* Li₄ZrF₈ (Pnma): DFT (r2SCAN) ⟨q_Bader⟩(Li) 0.92 e, ⟨q_Bader⟩(Zr) 2.89 e, ⟨q_Bader⟩(F) -0.82 e
* Zr₅FeBi₃ (P-62m): DFT (r2SCAN) ⟨q_Bader⟩(Zr) 1.07 e, ⟨q_Bader⟩(Fe) -1.13 e, ⟨q_Bader⟩(Bi) -1.40 e
* Zn2Ti3O8 (C2/m): DFT (r2SCAN) ⟨q_Bader⟩(Zn) 1.38 e, ⟨q_Bader⟩(Ti) 2.33 e, ⟨q_Bader⟩(O) -1.22 e
* Bi4B6O15 (C2/c): DFT (r2SCAN) ⟨q_Bader⟩(Bi) 2.05 e, ⟨q_Bader⟩(B) 2.43 e, ⟨q_Bader⟩(O) -1.52 e
* quadruple perovskite Cs₄Bi₂CdCl₁₂: r²SCAN+rVV10 ⟨q_Bader⟩(Cs) 0.89 e, ⟨q_Bader⟩(Bi) 1.72 e, ⟨q_Bader⟩(Cd) 1.23 e, ⟨q_Bader⟩(Cl) -0.68 e
* Fe₂HfSb (Fm-3m): DFT (r2SCAN) ⟨q_Bader⟩(Fe) -0.41 e, ⟨q_Bader⟩(Hf) 1.31 e, ⟨q_Bader⟩(Sb) -0.48 e
* CaLa₂Mg₅ (I4/mmm): DFT (r2SCAN) ⟨q_Bader⟩(Ca) 1.16 e, ⟨q_Bader⟩(La) 0.61 e, ⟨q_Bader⟩(Mg) -0.48 e
* C3H7NO5 (P21/c): r²SCAN+rVV10 ⟨q_Bader⟩(C) 1.34 e, ⟨q_Bader⟩(H) 0.49 e, ⟨q_Bader⟩(O) -1.25 e, ⟨q_Bader⟩(N) -1.19 e
* Pd4Au5Zn (P4/mmm): DFT (r2SCAN) ⟨q_Bader⟩(Pd) 0.07 e, ⟨q_Bader⟩(Au) -0.19 e, ⟨q_Bader⟩(Zn) 0.66 e
* TiAu (P4/mmm): DFT (r2SCAN) ⟨q_Bader⟩(Ti) 1.34 e, ⟨q_Bader⟩(Au) -1.34 e
* BaCuSb₂ (P4/nmm): r²SCAN+rVV10 ⟨q_Bader⟩(Ba) 1.26 e, ⟨q_Bader⟩(Cu) -0.06 e, ⟨q_Bader⟩(Sb) -0.60 e
* Ca3MgP (P21/m): r²SCAN+rVV10 ⟨q_Bader⟩(Ca) 1.26 e, ⟨q_Bader⟩(Mg) -1.58 e, ⟨q_Bader⟩(P) -2.20 e
* EuLuSi₄N₇ (P6₃mc): DFT (r2SCAN) ⟨q_Bader⟩(Eu) 1.53 e, ⟨q_Bader⟩(Lu) 2.13 e, ⟨q_Bader⟩(Si) 3.15 e, ⟨q_Bader⟩(N) -2.32 e
* SrPd₅In₇ (Imm2): DFT (r2SCAN) ⟨q_Bader⟩(Sr) 1.37 e, ⟨q_Bader⟩(Pd) -0.63 e, ⟨q_Bader⟩(In) 0.26 e
* Rb2Pu2ZrTe6 (C2/m): r²SCAN+rVV10 ⟨q_Bader⟩(Rb) 0.79 e, ⟨q_Bader⟩(Pu) 1.60 e, ⟨q_Bader⟩(Zr) 1.86 e, ⟨q_Bader⟩(Te) -1.11 e
* TiCrGe (P-62m): DFT (r2SCAN) ⟨q_Bader⟩(Ti) 1.26 e, ⟨q_Bader⟩(Cr) 0.29 e, ⟨q_Bader⟩(Ge) -1.55 e
* C₁₂H₂₂Cl₂MgN₁₀O₆ (P-1): r²SCAN+rVV10 ⟨q_Bader⟩(Mg) 1.78 e, ⟨q_Bader⟩(C) 0.36 e, ⟨q_Bader⟩(O) -1.31 e, ⟨q_Bader⟩(N) -0.64 e, ⟨q_Bader⟩(H) 0.44 e, ⟨q_Bader⟩(Cl) -0.77 e
* Sc₆Ag₅In (Cmmm): DFT (r2SCAN) ⟨q_Bader⟩(Sc) 1.53 e, ⟨q_Bader⟩(Ag) -1.55 e, ⟨q_Bader⟩(In) -1.43 e
* La8Co3Rh (Cm): DFT (r2SCAN) ⟨q_Bader⟩(La) 0.78 e, ⟨q_Bader⟩(Co) -1.48 e, ⟨q_Bader⟩(Rh) -1.75 e
* BTe (R-3m): r²SCAN+rVV10 ⟨q_Bader⟩(B) 0.05 e, ⟨q_Bader⟩(Te) -0.05 e
* CaCo5Si3 (Cmcm): DFT (r2SCAN) ⟨q_Bader⟩(Ca) 1.42 e, ⟨q_Bader⟩(Co) -0.33 e, ⟨q_Bader⟩(Si) 0.08 e
* Sr₅ZnGa₄ (P4/mmm): DFT (r2SCAN) ⟨q_Bader⟩(Sr) 1.27 e, ⟨q_Bader⟩(Zn) -1.16 e, ⟨q_Bader⟩(Ga) -1.29 e
* Ta₂Ni₃Pd₄ (C2/m): DFT (r2SCAN) ⟨q_Bader⟩(Ta) 1.48 e, ⟨q_Bader⟩(Ni) -0.22 e, ⟨q_Bader⟩(Pd) -0.57 e
* Ba₃ZnFe₂O₉ (P-3m1): r²SCAN+U ⟨q_Bader⟩(Ba) 1.59 e, ⟨q_Bader⟩(Zn) 1.43 e, ⟨q_Bader⟩(Fe) 1.93 e, ⟨q_Bader⟩(O) -1.12 e
* MgRuZn6 (C2/m): DFT (r2SCAN) ⟨q_Bader⟩(Mg) 1.58 e, ⟨q_Bader⟩(Ru) -0.98 e, ⟨q_Bader⟩(Zn) -0.10 e
* Zr₆RhPt (I4/mmm): DFT (r2SCAN) ⟨q_Bader⟩(Zr) 0.65 e, ⟨q_Bader⟩(Rh) -1.63 e, ⟨q_Bader⟩(Pt) -1.97 e
* β-dizirconium oxide phosphate: DFT (r2SCAN) ⟨q_Bader⟩(Zr) 2.78 e, ⟨q_Bader⟩(P) 3.91 e, ⟨q_Bader⟩(O) -1.49 e
* V₂Mn₃CoGa₂ (R3m): DFT (r2SCAN) ⟨q_Bader⟩(V) 0.69 e, ⟨q_Bader⟩(Mn) 0.03 e, ⟨q_Bader⟩(Co) -0.53 e, ⟨q_Bader⟩(Ga) -0.47 e
* Ca2ZrIr4Ge3 (P-4m2): DFT (r2SCAN) ⟨q_Bader⟩(Ca) 1.43 e, ⟨q_Bader⟩(Zr) 1.62 e, ⟨q_Bader⟩(Ir) -1.23 e, ⟨q_Bader⟩(Ge) 0.15 e
* NiBi₂ (Pnma): r²SCAN+rVV10 ⟨q_Bader⟩(Ni) -0.29 e, ⟨q_Bader⟩(Bi) 0.14 e
* rhombohedral silver fulminate (AgCNO): DFT (r2SCAN) ⟨q_Bader⟩(Ag) 0.59 e, ⟨q_Bader⟩(C) 0.62 e, ⟨q_Bader⟩(O) -0.53 e, ⟨q_Bader⟩(N) -0.68 e
* CaMo₃(BO₃)₄ (C2): r²SCAN+U ⟨q_Bader⟩(Ca) 1.67 e, ⟨q_Bader⟩(Mo) 2.19 e, ⟨q_Bader⟩(B) 2.42 e, ⟨q_Bader⟩(O) -1.50 e